Compound & Space group & Case & Method & Result \\
\hline
face-centered cubic Pt & - & substitutional Ir atom, 1/27 substitution & r²SCAN+rVV10 & density of states N(E) averaged over approximately EF ± 0.4 eV 1.448 states/eV per atom \\
NbCoSi & Pnma & - & HSE06 & density of states N(E) averaged over approximately EF ± 0.4 eV 0.237 states/eV per atom \\
Pt2PdAl & P4/mbm & neutral Pt-on-Pd antisite, 32-atom cell & PBEsol & density of states N(E) averaged over approximately EF ± 0.4 eV 0.643 states/eV per atom \\
tetragonal HfNbIn & I4mm, tetragonal & neutral antisite Hf on the In sublattice, calculated in a cell of 27 atoms & PBEsol & density of states N(E) averaged over approximately EF ± 0.4 eV 0.984 states/eV per atom \\
rhombohedral NiAg2Al5 & R3m, rhombohedral & Zn-for-Ag substitution (next to 6 Ag and 6 Al), 1/8 substitution & PBEsol & density of states N(E) averaged over approximately EF ± 0.4 eV 0.431 states/eV per atom \\
Ti2AlN & P63/mmc & Sb substituting for Ti, 1 in 16 & optB86b-vdW & density of states N(E) averaged over approximately EF ± 0.4 eV 0.461 states/eV per atom \\
HfZrN2 & P-6m2 & C substituting for N, 5.56% C & PBEsol & density of states N(E) averaged over approximately EF ± 0.4 eV 0.254 states/eV per atom \\
rhombohedral Cu3AgIn4Te8 & R3m, rhombohedral & - & r²SCAN & density of states N(E) averaged over approximately EF ± 0.4 eV 0.134 states/eV per atom; enthalpy of mixing ΔH_mix from the R3m end members CuInTe2 and AgInTe2 0.695 meV per atom \\
orthorhombic Ba2PdZn4Ge3 & C222, orthorhombic & Ga-for-Zn substitution (site 3 of 3), 1/12 substitution & r²SCAN & density of states N(E) averaged over approximately EF ± 0.4 eV 0.275 states/eV per atom \\
HfTi5N5 & C2/m & Zr substituting for Ti (site 1 of 3), 6.67% Zr & r²SCAN & density of states N(E) averaged over approximately EF ± 0.4 eV 0.455 states/eV per atom \\
CsCl-type RhIn & Pm-3m, cubic & Cd-for-Rh substitution, 1/16 substitution & WC & density of states N(E) averaged over approximately EF ± 0.4 eV 0.539 states/eV per atom \\
rhombohedral La2Rh3Zn & R-3m, rhombohedral & Al-for-Zn substitution, 1/4 substitution & mTASK & density of states N(E) averaged over approximately EF ± 0.4 eV 0.393 states/eV per atom \\